DFT results

- Sr2CaGa2P4 (P1), +1.5% axial strain in the [100] direction: DFT (r2SCAN) electron effective mass m* 0.43 m_e
- Pb7S6Te (R-3m): DFT (r2SCAN) (remark: doubtful) electron effective mass m* 0.18 m_e
- C6H10N4O (P-1): EV93 electron effective mass m* 3.07 m_e
- rhombohedral bismuth iron oxide (R3c): DFT (PBEsol) (remark: doubtful) electron effective mass m* 4.48 m_e
- ZrTi2Pt3Si3 (P3m1), (0001) biaxial strain, ε = -2%: DFT (PBEsol) electron effective mass m* 0.46 m_e
- C4H8CuN2O4 (P21/c), under 4 GPa pressure: r2SCAN+D3(BJ) (remark: doubtful) electron effective mass m* 3.10 m_e
- MgCdZn4Te6 (P3m1): DFT (PBEsol) electron effective mass m* 0.09 m_e
- C5H9NO6S (P-1), -1.5% axial strain in the [001] direction: rVV10 (remark: doubtful) electron effective mass m* 3.92 m_e
- Li9BiSb2 (Immm), (001) biaxial strain, ε = +1.5%: DFT (PBEsol) (remark: doubtful) electron effective mass m* 0.36 m_e
- C6H6N4O2 (P-1), (001) biaxial strain, ε = +1.5%: r2SCAN+D3(BJ) (remark: doubtful) electron effective mass m* 3.03 m_e
- Rb3TcO4 (I-42m), +2% axial strain in the [100] direction: DFT (r2SCAN) electron effective mass m* 1.68 m_e
- Pb4CdSe2Te3 (R3m): DFT (PBEsol) electron effective mass m* 0.16 m_e
- SnBrI (Pnma), (001) biaxial strain, ε∥ = +1.5%, ε⊥ = 0: rVV10 electron effective mass m* 0.42 m_e
- C4H8N2O3 (P21): DFT-LDA electron effective mass m* 2.42 m_e
- TiSiC2 (P63mc): DFT (PBEsol) electron effective mass m* 0.36 m_e
- oxovanadium(V) phosphate (P42/mbc), +2% axial strain in the [001] direction: PBEsol+U electron effective mass m* 3.00 m_e
- Cs3RhF6 (C2/m), ε = +2% along [010], all other strain components zero: DFT (PBEsol) (remark: doubtful) electron effective mass m* 2.23 m_e
- Li2CaMgCl6 (R3): hybrid DFT (HSE06) electron effective mass m* 0.41 m_e
- digallium pentatelluride (I4/m), +3% axial strain in the [100] direction: DFT (r2SCAN) (remark: doubtful) electron effective mass m* 0.21 m_e
- CrBrI2 (Amm2): hybrid DFT (HSE06) (remark: not the ground state; doubtful) electron effective mass m* 0.69 m_e
- SrGeS2 (P4/mmm): M06-SX electron effective mass m* 0.18 m_e
- Cu4P3Se4 (P-1): DFT (r2SCAN) electron effective mass m* 0.45 m_e
- Cd2Zn2SeTe3 (P-4m2): DFT (r2SCAN) electron effective mass m* 0.10 m_e
- LaNi2TaO6 (R3): DFT (PBEsol) electron effective mass m* 2.64 m_e